We ran rev-vdW-DF2 on Sc(cyclo[CCHCHCHCH])(Me-amd)Cp adsorbed on Sc/Si-terminated ScSi(010) (axes c < a < b) (Me-amd: N,N'-dimethylacetamidinate) (remark: an adsorbate's ring lies on the surface, and has nearly left its metal) and found that its shortest bond from adsorbate Sc to surface Si is 2.79 Å, its shortest bond from adsorbate Sc to surface Sc is 3.34 Å, its shortest bond from adsorbate N to surface Sc is 2.25 Å, its shortest bond from adsorbate C to surface Sc is 2.40 Å, its shortest bond from adsorbate H to surface Sc is 2.24 Å and its longest Sc-N bond length within the adsorbate is 2.54 Å.